Calculated properties

crystal & theory & remark & result \\
\hline
adsorbed AlCl on the Al/Cu-terminated (001) facet of the η2 phase of CuAl (lattice parameters a > c > b) & rev-vdW-DF2 & - & zero-point energy change on adsorption 0.04 eV; work function change on adsorption (one adsorbate per 1.23 nm²) 0.23 eV; highest harmonic wavenumber of the adsorbate 320 cm-1 \\
Al(N(CH$_3$)$_2$)2Cp on the Al-terminated Ni$_2$Al$_3$(10$\bar{1}$1) surface & rev-vdW-DF2 & an adsorbate's ring lies on the surface, and has nearly left its metal & zero-point energy change on adsorption 0.03 eV; work function change on adsorption (one adsorbate per 1.93 nm²) -0.65 eV; highest harmonic wavenumber of the adsorbate 3087 cm-1 \\
AlH$_3$ adsorbed on Al-terminated D023-ZrAl$_3$(110) & rev-vdW-DF2 & - & zero-point energy change on adsorption 0.08 eV; net Bader charge on the adsorbate -1.09 e; work function change on adsorption (one adsorbate per 1.47 nm²) 0.21 eV; highest harmonic wavenumber of the adsorbate 1836 cm-1 \\
CO on Si-terminated HfSi(210) (b < c < a setting) & rev-vdW-DF2 & - & zero-point energy change on adsorption 0.06 eV; net Bader charge on the adsorbate -0.93 e; work function change on adsorption (one adsorbate per 1.07 nm²) 0.29 eV; highest harmonic wavenumber of the adsorbate 1527 cm-1 \\